Relaxed structures from a DFT study of Co substituting for Al at the Σ9 (221)[1-10] symmetric tilt grain boundary in CsCl-type NiAl

They can include metastable forms and reference structures, such as a clean host or a free molecule. Learned potentials proposed many of the starting structures, and made any amorphous part.

A slab (83 Al, 1 Co and 84 Ni atoms, net moment 1.9 μB), relaxed in r2SCAN with the first 21 atoms held:
168
Lattice="6.075 6.075 0 -6.075 6.075 0 0 0 39.63" pbc="T T F"
Ni -2.024 4.349 16.581
Ni 2.026 4.349 16.581
Ni 0.001 10.424 16.581
Ni -4.049 5.957 16.733
Ni 0.001 5.957 16.733
Ni 4.051 5.957 16.733
Al -2.024 2.251 17.849
Al 2.026 2.251 17.849
Al 0.001 8.326 17.849
Al 0.001 0.313 17.891
Al -2.024 6.388 17.891
Al 2.026 6.388 17.891
Al -4.049 4.27 18.435
Al 0.001 4.27 18.435
Al 4.051 4.27 18.435
Ni 0.001 2.087 19.417
Ni -2.024 8.162 19.417
Ni 2.026 8.162 19.417
Ni -4.049 6.499 19.472
Ni 0.001 6.499 19.472
Ni 4.051 6.499 19.472
Co -4.049 5.453 6.137
Al -0.073 0.637 6.412
Al -1.95 6.711 6.412
Al 2.026 6.63 6.483
Ni -4.049 7.936 6.995
Ni 0.009 7.988 7.006
Ni 4.044 7.989 7.006
Al -0.003 3.28 7.25
Al 2.025 9.3 7.256
Al -2.021 9.354 7.25
Ni 2.026 4.543 7.845
Ni -2.08 4.598 7.8
Ni 0.057 10.672 7.8
Al -0.004 5.915 8.2
Al 4.054 5.915 8.2
Al -4.05 5.991 8.425
Ni -0.024 1.231 8.82
Ni -2 7.306 8.82
Ni 2.025 7.293 8.819
Al -2.037 2.59 9.269
Al 2.025 2.571 9.283
Al 0.011 8.665 9.269
Ni -0.014 3.937 9.68
Ni -2.011 10.012 9.68
Ni 2.025 10.005 9.732
Al -2.022 5.278 10.211
Al 2.025 5.26 10.199
Al -0.004 11.353 10.211
Ni 0.005 6.617 10.647
Ni 4.045 6.617 10.646
Ni -4.05 6.639 10.754
Al -0.009 1.911 11.17
Al -2.017 7.986 11.17
Al 2.025 7.97 11.174
Ni -2.029 3.256 11.641
Ni 0.004 9.331 11.641
Ni 2.025 3.246 11.664
Al -4.05 4.584 12.118
Al -0.002 4.591 12.095
Al 4.052 4.591 12.095
Ni 2.024 5.942 12.613
Ni -2.03 5.957 12.626
Ni 0.004 12.032 12.627
Al 0.001 7.302 13.037
Al 4.048 7.303 13.037
Al -4.05 7.312 13.081
Ni -0.006 2.543 13.569
Ni -2.02 8.617 13.569
Ni 2.025 8.607 13.568
Al -2.026 3.952 14.036
Al 2.025 3.955 14.041
Al 0.001 10.027 14.036
Ni -4.051 5.307 14.422
Ni -0.007 5.318 14.404
Ni 4.054 5.319 14.403
Al 0 0.492 15.149
Al -2.026 6.567 15.149
Al 2.025 6.562 15.144
Ni -4.051 8.04 15.369
Ni -0.001 8.031 15.354
Ni 4.049 8.031 15.353
Al -0.001 3.282 15.897
Al 2.025 9.346 15.901
Al -2.023 9.357 15.897
Al -2.024 5.571 20.412
Al 2.026 5.572 20.413
Al 0.001 11.65 20.412
Al -2.025 2.721 20.874
Al 2.025 2.722 20.874
Ni -4.051 4.19 20.866
Ni -0.001 4.188 20.868
Ni 4.05 4.191 20.866
Al 0 8.797 20.871
Ni 0 1.58 21.801
Ni -2.026 7.652 21.796
Ni 2.025 7.652 21.797
Al 0 6.249 22.135
Al -4.049 6.251 22.135
Al 4.051 6.25 22.136
Ni -2.024 4.802 22.664
Ni 2.024 4.802 22.664
Ni 0 10.875 22.659
Al 0 3.513 23.171
Al -2.026 9.589 23.164
Al 2.027 9.588 23.164
Ni -2.024 2.154 23.579
Ni 2.024 2.154 23.58
Ni 0 8.23 23.568
Al 0 0.79 24.094
Al -2.025 6.866 24.09
Al 2.025 6.865 24.09
Ni -4.049 5.533 24.536
Ni 0 5.534 24.538
Ni 4.05 5.532 24.536
Al -2.022 4.18 25.047
Al 2.021 4.181 25.048
Al 0 10.256 25.038
Ni -0.001 2.82 25.525
Ni -2.031 8.899 25.512
Ni 2.031 8.898 25.512
Al -4.053 7.559 25.985
Al -0.001 7.564 25.975
Al 4.051 7.559 25.986
Ni 0 0.126 26.507
Ni -2.02 6.207 26.503
Ni 2.02 6.208 26.503
Al -4.045 4.857 26.912
Al -0.001 4.871 26.922
Al 4.043 4.857 26.913
Ni -2.009 3.557 27.435
Ni 2.008 3.557 27.435
Ni -0.001 9.633 27.416
Al -0.001 2.115 27.91
Al -2.029 8.216 27.869
Al 2.027 8.216 27.869
Ni -4.04 6.817 28.324
Ni 4.037 6.818 28.325
Ni -0.002 6.863 28.323
Al -2.015 5.573 29.095
Al 2.014 5.572 29.096
Al 0 11.658 29.054
Ni -4.042 4.135 29.226
Ni 0.001 4.134 29.223
Ni 4.045 4.136 29.226
Al -1.988 2.779 29.734
Al 1.99 2.779 29.733
Al 0.001 8.912 29.733
Ni -2.047 7.761 30.289
Ni 2.05 7.761 30.29
Ni 0.001 1.648 30.473
Ni -4.099 6.17 30.663
Ni 4.102 6.17 30.663
Ni 0.002 6.257 30.663
Ni 0.001 10.779 31.428
Al -2.244 9.799 31.622
Al 2.245 9.799 31.622
Al 0.001 3.907 31.651
Al -2.076 6.172 32.055
Al 2.079 6.173 32.057
Al 0 8.124 32.245
Al -1.784 1.838 32.308
Al 1.784 1.838 32.307
Ni -4.173 5.592 32.969
Ni 4.176 5.592 32.968
Ni -1.968 4.076 33.083
Ni 1.969 4.075 33.083
Ni 0.001 5.772 33.105

A slab (84 Al and 84 Ni atoms), relaxed in r2SCAN with the first 21 atoms held:
168
Lattice="6.075 6.075 0 -6.075 6.075 0 0 0 39.63" pbc="T T F"
Ni -2.024 4.349 16.581
Ni 2.026 4.349 16.581
Ni 0.001 10.424 16.581
Ni -4.049 5.957 16.733
Ni 0.001 5.957 16.733
Ni 4.051 5.957 16.733
Al -2.024 2.251 17.849
Al 2.026 2.251 17.849
Al 0.001 8.326 17.849
Al 0.001 0.313 17.891
Al -2.024 6.388 17.891
Al 2.026 6.388 17.891
Al -4.049 4.27 18.435
Al 0.001 4.27 18.435
Al 4.051 4.27 18.435
Ni 0.001 2.087 19.417
Ni -2.024 8.162 19.417
Ni 2.026 8.162 19.417
Ni -4.049 6.499 19.472
Ni 0.001 6.499 19.472
Ni 4.051 6.499 19.472
Al -4.053 5.48 5.934
Al -0.16 0.675 6.404
Al -1.871 6.751 6.404
Al 2.022 6.622 6.482
Ni -4.051 7.884 6.976
Ni 0.032 7.989 7.014
Ni 4.014 7.989 7.014
Al -0.005 3.277 7.272
Al 2.023 9.276 7.307
Al -2.025 9.353 7.271
Ni -2.118 4.62 7.746
Ni 0.088 10.695 7.746
Ni 2.023 4.551 7.863
Al -0.007 5.902 8.21
Al 4.051 5.903 8.211
Al -4.053 5.99 8.471
Ni -0.021 1.217 8.806
Ni -2.01 7.292 8.806
Ni 2.022 7.277 8.826
Al -2.031 2.597 9.265
Al 2.022 2.562 9.278
Al -0.001 8.671 9.265
Ni 0.004 3.927 9.703
Ni -2.033 10.001 9.702
Ni 2.023 9.993 9.732
Al -2.021 5.268 10.204
Al 2.023 5.253 10.215
Al -0.009 11.343 10.204
Ni 0.003 6.613 10.645
Ni 4.043 6.613 10.645
Ni -4.052 6.633 10.771
Al -0.008 1.902 11.166
Al -2.021 7.976 11.166
Al 2.023 7.968 11.174
Ni -2.023 3.25 11.634
Ni -0.006 9.325 11.634
Ni 2.023 3.238 11.681
Al -4.052 4.576 12.12
Al -0.005 4.59 12.099
Al 4.051 4.59 12.099
Ni 2.022 5.944 12.62
Ni -2.034 5.954 12.624
Ni 0.004 12.029 12.625
Al -0.003 7.302 13.036
Al 4.049 7.302 13.035
Al -4.051 7.303 13.089
Ni -0.004 2.543 13.568
Ni -2.025 8.618 13.568
Ni 2.023 8.604 13.567
Al -2.027 3.95 14.034
Al 2.024 3.959 14.047
Al -0.001 10.025 14.034
Ni -4.052 5.298 14.428
Ni -0.01 5.322 14.403
Ni 4.055 5.323 14.403
Al 0.001 0.491 15.149
Al -2.027 6.565 15.148
Al 2.024 6.562 15.147
Ni -4.052 8.042 15.368
Ni -0.004 8.03 15.353
Ni 4.051 8.03 15.353
Al -0.002 3.284 15.898
Al 2.025 9.341 15.902
Al -2.022 9.359 15.898
Al -2.025 5.563 20.409
Al 2.025 5.564 20.409
Al 0 11.641 20.409
Al -2.026 2.714 20.876
Al 2.023 2.715 20.876
Ni -4.052 4.184 20.865
Ni -0.003 4.182 20.866
Ni 4.048 4.184 20.865
Al -0.001 8.79 20.873
Ni -0.003 1.569 21.798
Ni -2.029 7.641 21.793
Ni 2.022 7.64 21.794
Al -4.052 6.241 22.134
Al -0.002 6.24 22.133
Al 4.048 6.241 22.134
Ni -2.027 4.79 22.661
Ni 2.021 4.79 22.66
Ni -0.003 10.863 22.656
Al -0.004 3.501 23.169
Al -2.03 9.577 23.161
Al 2.023 9.576 23.162
Ni -2.028 2.142 23.578
Ni 2.02 2.142 23.578
Ni -0.005 8.218 23.567
Al -0.005 0.778 24.091
Al -2.03 6.853 24.088
Al 2.02 6.853 24.088
Ni -4.055 5.519 24.533
Ni -0.005 5.521 24.536
Ni 4.045 5.519 24.534
Al -2.027 4.167 25.045
Al 2.016 4.167 25.045
Al -0.006 10.242 25.036
Ni -0.007 2.806 25.522
Ni -2.038 8.885 25.509
Ni 2.025 8.884 25.51
Al -4.059 7.545 25.983
Al -0.007 7.55 25.973
Al 4.045 7.544 25.984
Ni -0.007 0.111 26.504
Ni -2.027 6.192 26.5
Ni 2.013 6.193 26.5
Al -4.052 4.843 26.91
Al 4.036 4.843 26.91
Al -0.008 4.855 26.92
Ni -2.017 3.541 27.433
Ni 2.001 3.541 27.432
Ni -0.008 9.618 27.413
Al -0.009 2.099 27.908
Al -2.037 8.2 27.866
Al 2.019 8.2 27.866
Ni -4.049 6.802 28.322
Ni -0.01 6.847 28.321
Ni 4.029 6.802 28.323
Al -2.024 5.556 29.092
Al 2.006 5.556 29.093
Al -0.009 11.641 29.051
Ni -4.051 4.118 29.222
Ni -0.008 4.118 29.22
Ni 4.037 4.119 29.223
Al -1.997 2.764 29.731
Al 1.982 2.764 29.73
Al -0.008 8.895 29.73
Ni -2.056 7.743 30.286
Ni 2.041 7.744 30.287
Ni -0.008 1.632 30.467
Ni -4.109 6.152 30.66
Ni -0.006 6.239 30.66
Ni 4.095 6.152 30.661
Ni -0.008 10.759 31.426
Al -0.008 3.889 31.648
Al -2.253 9.781 31.62
Al 2.236 9.781 31.62
Al -2.085 6.157 32.052
Al 2.071 6.157 32.054
Al -0.009 8.106 32.244
Al -1.792 1.821 32.304
Al 1.774 1.821 32.303
Ni -4.182 5.576 32.966
Ni 4.168 5.575 32.965
Ni -1.977 4.059 33.077
Ni 1.96 4.058 33.077
Ni -0.008 5.756 33.1
